rhombohedral ordered PbS0.8Se0.2 [No. 166] by DFT (PBE) => atomic volume 27.6 A^3/atom
tetragonal RbKMg2F6 [No. 123], neutral potassium-on-magnesium antisite defect (K(Mg)), 30-atom supercell, referenced to the pure elements by SevenNet-0 (machine-learned potential) => E_form 6.32 eV
orthorhombic Fe7Co5Pt2 [No. 65] by DFT (PBEsol) => electronic density of states near the Fermi level (within about 0.4 eV) 0.760 states/eV per atom, spin polarization P close to the Fermi level -56.05 %, largest on-site spin moment 2.941 μ_B
cubic La3BiAl4O12 [No. 229] by DFT (r2SCAN) => E_form -3.33 eV/atom
alpha-cristobalite SiO2 [P41212], (100) surface, 12.7 Å film by PBE0@PBE => calculated electronic band gap 5.04 eV [experiment: bulk SiO2 (phase not stated): band gap 9.0 eV (indirect)]
hexagonal LiPd [No. 187], (11-20) face, 9.6 Å thick by LDA (VWN) (remark: doubtful: it includes the strain energy of another functional's geometry) => surface formation energy 1.50 J m⁻²
Li3LaCSe [Cm], P substituting for Se, 1 in 4 by PBE+D3(BJ) => calculated maximum gap around the Fermi energy 1.370 eV, calculated ε(lowest unoccupied) − ε(highest occupied) 0.000 eV
orthorhombic InAlGaAs3 [No. 20], (110) face, 5.5 Å thick by PET-OMAD-S (machine-learned potential) => surface formation energy 0.89 J m⁻²
orthorhombic TaWMo [No. 38], (010) face, 4.5 Å thick by DFT (r2SCAN) => mean NN distance 2.627 angstrom, height difference between the highest and lowest nuclei in the film 2.320 angstrom, shortest interatomic distance d_min 2.516 angstrom
triclinic BeAgGaS3 [No. 2], neutral gallium-site vacancy (V(Ga)), 36-atom supercell, referenced to the pure elements by PET-MAD-S 1.6 (machine-learned potential) => E_form 3.50 eV
In4AlSb5 [R3m] by PET-OMat-S (machine-learned potential) => softest optical mode frequency at q = 0 (negative if unstable) 22.73 1/cm
CdMnBrCl3, two-dimensional structure by DFT (PBEsol) => largest on-site spin moment 4.427 μ_B, E_mix (reference: CdMnCl4 and CdMnBr4 sheets of the same type) 1.223 meV per atom